Task: estimate the optB88-vdW result for InAl2BP4 [P3m1] (+1.5% uniaxial strain along [0001]).
Answer: lowest q = 0 optical phonon frequency ν_opt (minus sign if imaginary) 57.37 1/cm

Q: What does r²SCAN give for a sheet of scandium(III) telluride (Sc₂Te₃) (+2% uniaxial strain along a shortest lattice vector)?
A: The lowest q = 0 optical phonon frequency ν_opt (minus sign if imaginary) is 44.58 1/cm.

Q: What does SevenNet-l3i5 (machine-learned potential) give for Ir₂Ni₆GeSi₃ [Pm]?
A: The lowest q = 0 optical phonon frequency ν_opt (minus sign if imaginary) is 69.27 1/cm.

Task: estimate the SevenNet-0 (machine-learned potential) result for ZnHgS₂ [P4̄m2] (+1.5% uniaxial strain along [100], other dimensions held).
Answer: lowest q = 0 optical phonon frequency ν_opt (minus sign if imaginary) 51.39 1/cm